Calculated properties

[DFT (r2SCAN)] Al2CoF9 in P-3m1, trigonal: cell volume per atom = 12.3 Å³ per atom
[DFT (LDA)] GaZr15Si16 in C2, monoclinic: cell volume per atom = 16.9 Å³ per atom
[DFT (r2SCAN)] double perovskite UMgBa2O6: cell volume per atom = 14.8 Å³ per atom
[DFT (r2SCAN)] Zn2Cd2TeSe3 in C2, monoclinic: cell volume per atom = 27.0 Å³ per atom
[DFT (r2SCAN)] MgZr30Sn18Si5 in R-3m: cell volume per atom = 21.4 Å³ per atom
[HSEsol] Sn3Ti16FeO40 in P1, triclinic: cell volume per atom = 10.4 Å³ per atom
[r²SCAN+rVV10] Ba2Zn5Ge3 in Ibam: cell volume per atom = 21.2 Å³ per atom
[r²SCAN+rVV10] MoTl2I6 in R-3, rhombohedral: cell volume per atom = 37.6 Å³ per atom